Calculated properties

Ta₃Ge₂Si₄ [C2] by DFT (PBEsol) (remark: doubtful: it includes the strain energy of another functional's geometry) → enthalpy of formation -0.45 eV atom⁻¹
SrMnTiSe4 [Imma], -3% biaxial strain in the (001) plane by DFT (PBEsol) → net magnetic moment μ 0.71 μB/atom
Cr₃WN₄ [P6̄m2], -1.6% isotropic strain within the (112̄0) plane by DFT (PBE) (remark: doubtful) → cell length a 2.745 Å, c 10.38 Å, calculated density 9.575 g/cm^3, mean NN distance 2.034 Å, min. W–1NN distance 2.097 Å, longest center-to-vertex distance in the W coordination polyhedron 2.112 Å
Ag₂MgSiSe₄ [I4̄] by HSE06@PBE → calculated band-gap energy 2.13 eV
TiF₂Br₂ [Cmmm], +1.6% equibiaxial strain in (010), other strain components zero by MACE-MPA-0+D3(BJ) (machine-learned potential) → frequency of the lowest Γ-point optical mode (negative values denote imaginary frequencies) -29.08 1/cm
GaIn₅AsP₂Sb₃ [Pm], +3.6% [010]/[001] shear strain by PBEsol+D3(BJ) → calculated band-gap energy 0.00 eV
Zr2Fe3Ga [P63/mmc], +2.4% biaxial strain in the (10-10) plane, other dimensions held by SevenNet-l3i5 (machine-learned potential) → total energy per atom referenced to zero strain 15.89 meV atom⁻¹, ⟨σ∥⟩ (tension positive) 6.659 GPa
In₂GeGa₂Te₅ [R3m], -1% isotropic strain within the (0001) plane by PET-OMat-S (machine-learned potential) → total energy per atom referenced to zero strain 1.370 meV atom⁻¹, ⟨σ∥⟩ (tension positive) -0.755 GPa
TaNb3N4 [P-6m2], +1.5% biaxial strain in the (10-10) plane by rSCAN → calculated band-gap energy 0.00 eV
AlGaIn₂N₄ [P3m1], +1.2% strain applied along the [0001] axis by DFT (PBEsol) → hole effective mass mh* harmonically averaged over directions 0.225 m₀, total energy per atom referenced to zero strain 1.519 meV atom⁻¹, stress along the uniaxial loading direction (positive for tension) 3.208 GPa
ordered Mg₀.₆Zn₀.₄O [R3̄m] by PBE+D3(BJ)+U (remark: doubtful) → hole effective mass mh* harmonically averaged over directions 1.277 m₀
alpha-quartz germanium dioxide, +0.75% strain applied along the [11̄00] axis by DFT (PBEsol) → cell length a 5.013 Å, c 5.684 Å, calculated density 4.234 g/cm^3, mean NN distance 1.752 Å, min. Ge–1NN distance 1.752 Å, longest center-to-vertex distance in the Ge coordination polyhedron 1.758 Å [expt.: unstrained GeO2 (hexagonal, α-quartz type, P3121): density = 4.228 g/cm³; unstrained GeO2 (α-quartz type, P3121): a = 4.987, c = 5.652 Å (299 K)]